Calculations on a Ga atom (with a share of the trapped electrons; neighbours O at 1.85, 1.90 and 1.90 Å; nearest metal Zn at 2.71 Å; 1.59 Å from the defect) at an O vacancy (charge 0; the missing O was bonded to 1 In, 1 Ga and 1 Zn; nearest metals Ga at 1.6 Å, Zn at 1.6 Å, In at 1.9 Å, Ga at 3.5 Å and Ga at 3.6 Å) in amorphous InGaZnO4 (cooled at 3 K/ps) with HSE06 ΔSCF on r2SCAN geometries (remark: not checked against measurements; a learned potential made the glass) yield a Ga 2p binding energy relative to the average for gallium in the defect-free film of -0.11 eV.
With HSE06-D3(BJ)//r2SCAN+rVV10, we obtain for the reaction O-H* + LaCp3 → O-La(C5H5)2* + CpH (first ligand exchange) on α-cristobalite SiO$_{2}$(101) with a single-silanol surface concentration of 4.9 × 10¹⁴ cm⁻² (1.63 nm² cell) (remark: not checked against measurements) an adsorption energy prior to reaction (negative values indicate binding) of -1.67 eV, a net energy change from isolated reactants to isolated products of -0.42 eV, an overall reaction energy at the most favourable site found (isolated reactants → isolated products) of -1.07 eV, a reaction energy ΔE$_{r}$ before product desorption, referenced to the separated reactants of -1.37 eV and an energy cost of releasing the product molecule from the surface into the gas phase of 0.94 eV.
With transition-state theory on RPBE with r2SCAN+rVV10's prefactor, we obtain for a single Pd atom adsorbed on TiN(111) with a complete O overlayer at the bulk-continuation N sites (remark: the same calculation in r2SCAN+rVV10 missed its lab check on barriers; an idealized termination; only a scale, as the barrier is under 3 kT) a k$_{hop}$ per path along the easiest direction (T = 250 °C) of 8.4e+10 s⁻¹ and a k$_{hop}$ per path along the easiest direction (T = 400 °C) of 1.4e+11 s⁻¹.
With LC-ωPBE-D3(BJ)/SMD//B3LYP-D4, we obtain for water attack on the B–O bond of the [BF$_{3}$–OSiH$_{3}$]⁻ cluster (BSG model) in aqueous solution (3 further explicit waters, in pure water, direct path with no adduct) (remark: this method missed its lab check) a Δ‡G at 25 °C (greatest increase from the reactants or any preceding local minimum) of 171.0 kJ/mol and a lg(k/s⁻¹) per bond from Eyring theory in pure H2O at 25 °C of -17.2.
Calculations on an O atom (bonded to 3 Ga; to 3 Ga and 1 Zn without the defect; 3.88 Å from the defect) at interstitial H (charge +1; as a hydroxyl; nearest metals Ga at 2.4 Å, In at 2.5 Å, Ga at 2.5 Å, Ga at 2.8 Å and Ga at 3.0 Å) in amorphous In-Ga-Zn oxide (In:Ga:Zn = 2:3:1) with r²SCAN (remark: not checked against measurements; a learned potential made the glass; includes a lasting rearrangement of the glass; without the cell's charged background, about 0.2 eV higher per unit of positive charge; with the core hole its sign may differ) yield an initial-state ΔBE(O 1s) vs. the O mean in the defect-free film of 0.17 eV and an O 1s binding energy shift in the initial-state approximation, relative to the same atom without the defect of -0.14 eV.
With HSE06 on r2SCAN geometries, we obtain for Ni on In's site at the In core of the 90° Shockley partial in InP (F-43m) (Burgers vector 1/6⟨112⟩, line along ⟨110⟩, glide plane (111), core structure: glide set, with the double-period reconstruction, one defect per 16.7 Å of line) (remark: not checked against measurements; includes the potential of a charged line, which depends on the cell) a (+2/0) transition level above the bulk valence band maximum for the defect at the dislocation core of 0.90 eV.
Calculations on the reaction SiH3N(CH3)2* → SiH2N(CH3)2* + H* on Si-terminated MnP-type RhSi(011) (axes b < a < c) precovered with 12.6 Si per nm² (1.58 nm² cell) with harmonic transition-state theory on rev-vdW-DF2 (remark: this method missed its lab check on clean surfaces' barriers; the search may have missed a lower arrangement of the layer; may be too fast, as any rise to the separated fragments isn't counted) yield a log10 k$_{fwd}$ (s⁻¹) at 200 °C of 8.9, a log10 k$_{fwd}$ (s⁻¹) at 300 °C of 9.4, a log10 k$_{fwd}$ (s⁻¹) at 400 °C of 9.8 and a log10 of the reactive sticking coefficient at 300 °C of -1.8.
Calculations on antipolar orthorhombic (Pbca) ZrO2 with Ba on 6.25% of the cation sites and compensating vacancies on 3.12% of the O sites (clamped to the polar phase's (001) plane at +2% biaxial strain, in its own lowest orientation, one quasi-random Zr30Ba2O62 cell) with r²SCAN (remark: not checked against measurements) yield a relative energy with respect to the ferroelectric Pca2_1 film of -30.3 meV per formula unit.
With r2SCAN ΔSCF, we obtain for Si on Ge's site next to Y on Ge's site in alpha-quartz GeO2 (P3121) (charge -1, atom: Si with 4 O at 1.58 to 1.65 Å, part of the defect) (remark: such values missed their lab check; the frozen core may make Si's shifts 10 to 20% too large) a Si 2p BE shift referenced to the silicon-on-germanium defect with charge 0 of -1.19 eV, an initial-state component of the Si 2p XPS chemical shift, referenced to silicon substituting for germanium in the 0 charge state of -1.16 eV and a Si 2p XPS shift due to final-state effects (referenced to silicon substituting for germanium in the 0 charge state) of -0.03 eV.
With HSE, we obtain for a Be-vacancy complex in diamond (carbon) (charge -1, spin 1/2, about Cs symmetry) a spin population summed over all Be atoms of -0.02 electrons and a spin population summed over all C atoms of 1.02 electrons.
With PBEsol on r2SCAN geometries, we obtain for La on Hf's site (2.8 Å into the monoclinic HfO2(010) from the electrode's outer plane; nearest its centre are La at 0.0 Å, O at 2.3 Å and O at 2.3 Å) in a stack of metal-insulator-metal stack of monoclinic (010) HfO$_{2}$ with (001) TiN electrodes and an additional oxygen dose of 3.7 × 10¹⁴ atoms/cm² (remark: atoms' shifts narrowly missed their lab check; one small model of the interface) a defect-induced N 1s core-level binding-energy shift without final-state effects, for an individual atom 2.9 Å from the defect centre of 0.17 eV, a defect-induced O 1s core-level binding-energy shift without final-state effects, for an individual atom 3.1 Å from the defect centre of 0.11 eV, a defect-induced Ti 2p core-level binding-energy shift without final-state effects, for an individual atom 3.2 Å from the defect centre of -0.26 eV, a defect-induced Hf 4f core-level binding-energy shift without final-state effects, for an individual atom 3.4 Å from the defect centre of -0.37 eV, a defect-induced O 1s core-level binding-energy shift without final-state effects, for an individual atom 3.4 Å from the defect centre of -0.10 eV and a defect-induced Ti 2p core-level binding-energy shift without final-state effects, for an individual atom 3.4 Å from the defect centre of -0.02 eV.
With rev-vdW-DF2, we obtain for the band of the bend of OH bonded to two Hf (the highest in wavenumber of 4 such; one mode per cell) at the reacting site after the step O-H* + HfCl4 → O-HfCl3* + HCl on amorphous HfO2 with 6.7 OH per nm² (1.2 nm² cell) (remark: not checked against measurements; one small patch, and a learned potential made the glass; the product may have lower forms) an IR band intensity per simulation cell (electric field along the surface normal) of 49 km/mol.
With G0W0@ωB97X-D3(BJ)//ωB97X-D3(BJ), we obtain for gaseous InH2(OSiMe3) (name: dihydrido(trimethylsiloxo)indium) (remark: not checked against measurements) a binding energy of occupied level 8, counted from the highest, with levels of like energy grouped of 14.5 eV, a binding energy of occupied level 9, counted from the highest, with levels of like energy grouped of 15.9 eV, a binding energy of occupied level 10, counted from the highest, with levels of like energy grouped of 21.8 eV, a binding energy of occupied level 11, counted from the highest, with levels of like energy grouped of 22.6 eV, a binding energy of occupied level 12, counted from the highest, with levels of like energy grouped of 24.8 eV and a binding energy of occupied level 13, counted from the highest, with levels of like energy grouped of 25.1 eV.
With rev-vdW-DF2, we obtain for the band of the antisymmetric deformation of CH3 bonded to Ga (4 modes per cell) at the reacting site after the step GaMe3 → GaMe2* + Me* on clean (0001) surface of ruthenium (1.0 nm² cell) (remark: such values missed their lab check in r2SCAN+rVV10; the product may have lower forms) an intensity-weighted ⟨ν̃_harm⟩ of 1380 cm-1.
Calculations on B diffusion within the Σ5 symmetric tilt grain boundary with (210) boundary plane and [001] tilt axis in fcc Cu with RPBE (remark: the same calculation in r2SCAN missed its lab check) yield a segregation energy from the energetically most favorable site in bulk copper (negative if exothermic) of -1.25 eV.
Calculations on the reaction Rh(CH3C(O)CHC(CH2)O)(acac)2* → Rh(acac)2* + CH3C(O)CHC(CH2)O* on Rh(111) precovered with 23.5 B per nm² (1.57 nm² cell, acac: acetylacetonate) with harmonic transition-state theory on optB88-vdW//rev-vdW-DF2 (remark: the same calculation in rev-vdW-DF2 missed its lab check on clean surfaces' barriers; the surface itself rearranges; the layer rearranges into a higher form than its reference, and a lower one may exist; the layer has a lower arrangement that the search missed; counts from the reactant's rearranged layer; the search may have missed a lower arrangement of the layer) yield a lg(k$_{rev}$/s⁻¹) at 300 °C, site-normalised, unit coverages of -11.2.
Calculations on interstitial H in amorphous In-Hf oxide (In:Hf = 5:1) (155-atom sample no. 6, Fermi level at the conduction band minimum, against ½H2) with r²SCAN (remark: a learned potential made the glass; not checked against measurements; the trap may ionise in a larger cell; includes a lasting rearrangement of the glass) yield an energy of formation at the most favourable site as a hydroxyl group with two neighbouring trapped electrons (charge -1) of 0.47 eV.
With optB88-vdW//rev-vdW-DF2, we obtain for atomic H adsorbed on Ru/Si-terminated CsCl-type RuSi(110) precovered with 14.4 Si per nm² (0.97 nm² cell) (remark: the same calculation in rev-vdW-DF2 missed its lab check on clean surfaces; the surface itself rearranges) an E$_{form}$ (ref. H$_{2}$(g)) of -0.32 eV and a ΔE$_{ads}$ relative to the clean surface (positive = weaker adsorption) of -0.13 eV.
Calculations on a Rh atom occupying a Hf lattice site in ordered Hf$_{0.5}$Zr$_{0.5}$O$_{2}$ (Pc, monoclinic) (net spin 0 μB at charge -1 and 1 μB at charge -2) with HSE (remark: the host also self-traps holes; such values missed their lab check) yield an emission FWHM at 0 K for hole capture in charge state -2 of 0.53 eV.
Calculations on Si (Fd-3m) with In on 0.781% of the Si sites (3.9×10²⁰ cm⁻³) (periodic array of neutral dopants, at the undoped r2SCAN lattice, no spin-orbit coupling) with HSE06 on r2SCAN geometries (remark: not checked against measurements) yield a Fermi level position below the VBM in a rigid-band model of the undoped host with the same number of holes of 0.162 eV and a density of states at the Fermi energy for a rigid-band model of the pristine host with equal hole density of 3.7e+21 per eV per cm³.
With RPBE//r2SCAN+rVV10, we obtain for the etch step *Zr + *OH + HI(g) → *Zr-I + H2O(g) (HI turning OH into H2O) on hydroxylated (001) surface of monoclinic ZrO$_{2}$, with bridging OH at 7.5 nm⁻² (1.07 nm² cell) (remark: not checked against measurements; a barrierless path may exist) an activation energy E$_{a}$ with respect to the adsorbed reactant state of 0.03 eV, a transition state energy E$_{TS}$ referenced to the free reactants of 0.18 eV, a reverse activation barrier with respect to the adsorbed final state of 0.50 eV and an overall activation barrier including desorption (largest uphill energy difference from any state to a later one) of 0.30 eV.
Calculations on the etch reaction AgCl(s) + TMEDA(g) → AgCl(TMEDA)(g) (TMEDA = tetramethylethylenediamine) of periodic bulk crystal of AgCl (Fm-3m) with r2SCAN+rVV10 yield an overall reaction energy per removed atom of 0.74 eV.
With a mean-field microkinetic model on optB88-vdW//rev-vdW-DF2 (worse than guessing on published processes), we obtain for the thermal ALD process Ni(CH2CHCH2)(C5H5) → Si$_{2}$H$_{6}$ for NiSi on NiSi(010) with mixed Ni/Si termination, axes b < a < c (doses: 10 Pa for 2 s then 100 Pa for 10 s, with 5 s purges) (remark: this model missed its lab check; growth from the precursor alone may be false; the precursor already loosens a ligand as it lands; the model has no sink for the precursor's carbon, so any that stays limits growth; saturation is unsure, as dense layers rebuild the surface; no growth of NiSi, with solid SiC favoured; that may be false, as this functional puts deposition too far uphill; not yet steady; a gap in growth may be false, as a full layer can jam in the model) a net Ni deposition per ALD cycle at 300 °C of 0.13 atoms/nm² and a net Si deposition per ALD cycle at 300 °C of 0.27 atoms/nm².
Calculations on an O vacancy with added NH near the interface of amorphous SiO$_{2}$ on amorphous InGaZnO$_{4}$ (2.2 Å into the amorphous InGaZnO4 from interface 1) with r²SCAN (remark: one site in one model; one charge is only metastable; the glass itself may hold the carrier; the same calculation in HSE06 missed its lab check) yield a (+1/0) charge transition level above the VBM of amorphous InGaZnO$_{4}$ of -0.02 eV.